Cd5ZnSe4Te2 [P3m1]
functional: DFT (r2SCAN)
lowest ω_opt(Γ) (< 0 if imaginary): 19.91 cm^-1
orientation-averaged phonon thermal conductivity at 300 K: 2.387 W/m-K
lattice thermal conductivity perpendicular to the c axis at 300 K: 2.490 W/m-K
direction-averaged lattice contribution to the thermal conductivity at 300 K with every element isotopically pure: 2.413 W/m-K